[PBE0-D3(BJ)//ωB97X-D3(BJ)] gas-phase dissociation SiMe2(OEt)2 → SiMe(OEt)2 + CH3 (remark: not checked against measurements): dissociation energy at 0 K = 3.90 eV
[PBE0-D3(BJ)//ωB97X-D3(BJ)] gas-phase dissociation Ga(C5Me5) → Ga + C5Me5 (remark: not checked against measurements): dissociation energy at 0 K = 3.29 eV
[ωB97M-V//ωB97X-D3(BJ)] cleavage of the TiF₂–O bond in gas-phase TiOF₂ (remark: not checked against measurements; unsure, as CCSD(T) disagrees): dissociation energy at 0 K = 6.50 eV
[CCSD(T)//ωB97X-D3(BJ)] the gas-phase dissociation VH4 → VH3 + H (remark: not checked against measurements): dissociation energy at 0 K = 1.79 eV
[ωB97M-V//ωB97X-D3(BJ)] cleavage of the SnI₃–Cl bond in gas-phase SnClI₃ (remark: not checked against measurements): dissociation energy at 0 K = 3.41 eV
[ωB97M-V//ωB97X-D3(BJ)] loss of CF₃ from C₂F₅CN to give CF₂CN in the gas phase, parent molecule: pentafluoropropionitrile (remark: not checked against measurements): dissociation energy at 0 K = 3.74 eV
[PBE0-D3(BJ)//ωB97X-D3(BJ)] gas-phase dissociation MoCl4(NEt2) → MoCl3(NEt2) + Cl (remark: not checked against measurements): dissociation energy at 0 K = 2.37 eV
[PBE0-D3(BJ)//ωB97X-D3(BJ)] gas-phase dissociation SiH2(NMe2) → SiH2 + NMe2 (remark: not checked against measurements): dissociation energy at 0 K = 3.07 eV
[r²SCAN-D4//ωB97X-D3(BJ)] the gas-phase dissociation HCOOH → HCO + OH, parent molecule: formic acid (remark: not checked against measurements): dissociation energy at 0 K = 4.54 eV
[B2GP-PLYP-D3(BJ)//ωB97X-D3(BJ)] the gas-phase dissociation BiOF → BiF + O (remark: not checked against measurements): dissociation energy at 0 K = 3.72 eV
[PBE0-D3(BJ)//ωB97X-D3(BJ)] cleavage of the RhO–Cl bond in gas-phase RhOCl (remark: not checked against measurements): dissociation energy at 0 K = 3.27 eV
[PBE0-D3(BJ)//ωB97X-D3(BJ)] cleavage of the TaHF–F bond in gas-phase TaHF₂ (remark: not checked against measurements; a ground state's spin is unsure): dissociation energy at 0 K = 6.79 eV